DFT results

DFT (r2SCAN) gives Rb3AcPu2O9 (space group P-3m1) an effective mass of electrons in the (001) plane of 10 m0. r2SCAN+rVV10 predicts that C12H9Cl2CuN3S (space group Cc) has a site-projected magnetic moment of Cu of 0.58 Bohr magnetons. DFT (r2SCAN) predicts that Li4NdHo3Se8 (space group R-3m) has an electron effective mass m_n* (density of states) of 0.92 m0, a N_C (300 K) of 2.2e+19 cm^-3, an energy separation to the next conduction band of 0.00 eV, a hole mass of 0.77 m0, a DOS effective mass m*_DOS (holes) of 2.1 m0 and a N_v at 300 K of 7.6e+19 cm^-3. DFT (r2SCAN) gives CaAg2IrF8 (space group P2/m) a magnetic moment of 0.08 Bohr magnetons per atom. DFT (r2SCAN) gives Sc12Co6In (space group Im-3) a DOS at the Fermi level of 0.67 per eV per atom. r2SCAN+rVV10 predicts that CuGaBrCl3 (space group P1) has an electron effective mass m_n* (density of states) of 0.48 m0, a N_C (300 K) of 8.4e+18 cm^-3, an energy separation to the next conduction band of 2.07 eV, a hole mass of 13 m0, a DOS effective mass m*_DOS (holes) of 15 m0 and a N_v at 300 K of 1.5e+21 cm^-3. r2SCAN+U predicts that MgTi2O4 (space group I41/a) has a max. atomic-sphere spin moment m_s of 0.66 Bohr magnetons and an E(best non-AM order) − E(best AM order) of -2.3 meV per magnetic atom. DFT (r2SCAN) gives Ta3O8 (space group Pmma) a d ln μ/d ln V of the magnetic moment μ of 0.41 and a bulk modulus under hydrostatic loading of 193 GPa.